Calculated properties

1. pair of neutral Y and Pd atoms in vacuum, ΔE = E_pair − ΣE_atom, lowest electronic state identified: scalar-relativistic Hartree-Fock (remark: not checked against measurements) interatomic potential energy U(r) at r = 2.2 Å -0.363 eV
2. (0001) surface of GaN, three quarters of its topmost gallium atoms capped by NH₂ and the remainder by NH₃, after exchanging 1.0 NH₂ per square nanometer for fluorine, simulation cell with a 1.05 nm² cross-section parallel to the surface: r2SCAN+rVV10 (remark: the polar slab has an unscreened field) number of back bonds broken in the simulation cell 0.0
3. gas-phase reaction Hf(NH2)2(NMe2)2 → Hf(NH2)2(NMe2) + NMe2: CCSD(T)//PBE0-D3(BJ) (remark: not checked against measurements) bond dissociation energy at 298 K (as an enthalpy) 393.2 kJ mol⁻¹
4. a-SiO₂ surface with OH coverage of 4.1 nm⁻², etch step (*O)3SiF + CH3F(g) → (*O)2SiF2 + *OCH3 (CH3F breaking the Si-O back bond), Si site, starting coordination 1 F (1.58 Å) + 3 O (1.60, 1.61, 1.63 Å), rupture of the 1.63 Å bond, lateral cell area 1.45 nm²: RPBE//r2SCAN+rVV10 (remark: r2SCAN+rVV10 missed its lab check on barriers; one patch of a glass that a learned potential made; one site of one small amorphous model; the reference surface relaxed to a lower form; the surface is metastable, as it has a lower form) activation energy Ea with respect to the adsorbed reactant state 2.64 eV, transition-state energy relative to the separated reactants 2.78 eV, ΔE‡_rev 3.89 eV, overall energy barrier (largest rise from any state to a later one) 2.78 eV
5. *AlHBr → *AlH + *Br on the Al/Sc-terminated Al₃Sc(111) facet: harmonic transition-state theory on RPBE//rev-vdW-DF2 log10(k1/s⁻¹), forward step, T = 200 °C 9.1, log10(k1/s⁻¹), forward step, T = 300 °C 9.8, log10(k1/s⁻¹), forward step, T = 400 °C 10.2, log10(k_rev/s⁻¹) at 300 °C, per site at unit coverages 10.5
6. amorphous InGaZnO₄ with a low mass density of 5.24 g cm⁻³, In atom (neighbours O at 2.11, 2.12, 2.14, 2.17 and 2.18 Å; nearest metal Zn at 3.02 Å; 3.35 Å from the defect) at interstitial H (charge 0; as H on metal; nearest metals Zn at 1.7 Å, Zn at 2.3 Å, Zn at 2.9 Å, Ga at 3.1 Å and In at 3.4 Å): DFT-r2SCAN (remark: a learned potential made the glass; this form is never the stable one in HSE06) s-orbital spin population in the atom's PAW sphere -0.001 electrons, p-orbital spin population in the atom's PAW sphere -0.001 electrons, l = 2 spin population in the atom's PAW augmentation sphere 0.000 electrons
7. an adlayer of atomic I on Si/Ti-terminated C54-TiSi2(131) (axes a < b < c), 1.11 nm² cell: optB88-vdW//rev-vdW-DF2 (remark: not checked against measurements) E_f per adsorbate at 6.3 nm⁻² (average, referenced to I2(g)) -1.72 eV, E_f per adsorbate at 7.2 nm⁻² (average, referenced to I2(g)) -1.53 eV, E_f per adsorbate at 8.1 nm⁻² (average, referenced to I2(g)) -1.36 eV
8. initially clean TiN(100) with 8.4 nm⁻² of N replaced, each by 3 F, simulation cell with a 0.71 nm² cross-section parallel to the surface: r2SCAN+rVV10 (remark: a rebuilt layer, which a real surface needn't reach) initial mean Bader charge on lifted surface Ti with 5 bonds to added F 1.84 e, average Bader atomic charge after the modification, for lifted surface Ti bonded to 5 of the added F 2.06 e
9. ferroelectric o-phase (Pca21) Hf₀.₅Zr₀.₅O₂ (001) layer between two grounded Ta-terminated TaN (111) contacts, thickness: 6 cation planes, alloy: ordered, electrodes: TaN (B1) strained to the film, model: abrupt single-domain, P reference: cubic fluorite: LDA on r2SCAN+rVV10 geometries (remark: not checked against measurements; the film is so thin that its interfaces distort its middle; an electrode reconstructed) Ez in the film (+z along the out-of-plane polarization) 4.2 MV/cm
10. AlN(0001), with NH2 on three in four of the top Al atoms and NH3 on the rest, reaction Mo(CO)6 → Mo(CO)5* + CO, 1.00 nm² cell: r2SCAN+rVV10 (remark: the polar slab has an unscreened field) Mo–N separation at the saddle point for the bond that forms 3.40 Å, Mo–C separation at the saddle point for the bond that breaks 3.16 Å, minimum possible magnitude of the transition state's imaginary frequency 74 cm^-1, ΔZPE‡ relative to the separated reactants -0.03 eV
11. splitting of the Ge–Ge bond of the SiGe model cluster GeH(SiH₃)₂-GeH₃ with water as both reactant and solvent, pure water, 3 explicit water molecules added, direct reaction, no adduct formed: ωB97M-V/C-PCM//B3LYP-D4 (remark: this method missed its lab check) complexation free energy at 25 °C (reactant complex minus separated reactants) 31.5 kJ mol⁻¹, Gibbs energy at 25 °C of transition state 1 (Ge–O formation with Ge–Ge scission) with respect to the infinitely separated reactants 191.4 kJ mol⁻¹, relative free energy of the post-cleavage intermediate carrying a new group on its center (25 °C, sum of isolated reactants set to zero) 182.0 kJ mol⁻¹, relative Gibbs energy of the post-reaction complex (25 °C, separated reactants as zero) 57.5 kJ mol⁻¹
12. monoclinic hafnium oxide [P2₁/c, monoclinic], boron at an interstitial site, lowest-energy configuration for each charge state: DFT-r2SCAN (remark: not checked against measurements) lowest principal value of the defect elastic dipole, q = +1, Fermi energy at the valence-band maximum (expansion positive) 1.8 eV, median eigenvalue of Pij for q = +1 and EF = Ev (positive = lattice expansion) 8.1 eV, largest eigenvalue of the defect force-dipole tensor at charge +1, with the Fermi level at the valence band edge (positive when the defect expands the lattice) 9.5 eV
13. F atom loss from gaseous TiF(OH)₃ to form Ti(OH)₃: PBE0-D3(BJ)//ωB97X-D3(BJ) (remark: not checked against measurements) BDE at 0 K 5.68 eV
14. gas-phase reaction InMe2(SiCl3) → InMe2 + SiCl3: PBE0-D3(BJ) In-Si bond length to the leaving ligand in the reactant 2.602 Å, total Mayer-Wiberg bond order to the leaving ligand 0.82, relaxed force constant of the dissociating bond 108 N/m, Bader charge of the leaving ligand in the reactant -0.37 e, electronic dissociation energy to unrelaxed fragments 279 kJ mol⁻¹
15. pair of neutral Ar and Ca atoms in vacuum, unrestricted formalism, lowest electronic state obtained: scalar-relativistic MP2 (remark: unlike r2SCAN's) net number of unpaired spins at a separation of 0.2 Å 4, net number of unpaired spins at a separation of 0.25 Å 0.00, net number of unpaired spins at a separation of 0.7 Å 2
16. gas-phase reaction InH2(tBu) → InH + isobutane: transition-state theory on PBE0-D3(BJ)//ωB97M-V (remark: not checked against measurements) decadic logarithm of k∞ in s⁻¹ at a temperature of 200 °C -6.1, decadic logarithm of k∞ in s⁻¹ at a temperature of 300 °C -2.6, decadic logarithm of k∞ in s⁻¹ at a temperature of 400 °C -0.2